First-principles data

Q: What does PBEsol give for ZrTi2Pt3Si3 (P3m1) (-2% biaxial strain in the (0001) plane)?
A: The volume per atom is 16.9 Å3/atom.

Task: estimate the r2SCAN0 result for ordered Mg0.5Cd0.5Te (R3m, rhombohedral) (-1% uniaxial strain along [0001]).
Answer: calculated smallest direct gap 3.114 eV

Q: What does PBEsol give for ordered W0.75Mo0.25 (Pm-3n, cubic)?
A: The volume per atom is 15.9 Å3/atom.

Task: estimate the HSEsol result for SnCoCl6 (R-3, rhombohedral).
Answer: net magnetization 0.38 Bohr magnetons per atom

Q: What does PBEsol give for PdTi3 (Pm-3n, cubic)?
A: The incompressibility is 151 GPa.

Q: What does PBEsol give for NbVF6 (I4/mmm) (+4.5% biaxial strain in the (001) plane, other dimensions held)?
A: The net magnetization is 0.00 Bohr magnetons per atom.

Task: estimate the HSE06 result for Ba2Sr3Pd (Immm) (-0.8% biaxial strain in the (001) plane).
Answer: D(E) averaged from about 0.2 eV below to about 0.2 eV above EF 0.775 states/eV per atom, strain energy 0.642 meV per atom and direction-averaged in-plane stress σip (positive for tension) -0.253 GPa

Q: What does r2SCAN+SOC give for Zr4N3 (R-3m, rhombohedral) (on the lattice of Ti4N3)?
A: The D(E) averaged from about 0.2 eV below to about 0.2 eV above EF is 0.449 states/eV per atom.